DFT results

r2SCAN meta-GGA gives Ba6Mg7H26 in No. 71 (evaluated at temperature T = 300 K) a median MFP of heat-carrying phonons of 43 nm, a median vg of heat-carrying phonons of 2.6 km s⁻¹ and a median heat-carrier lifetime of 19 ps.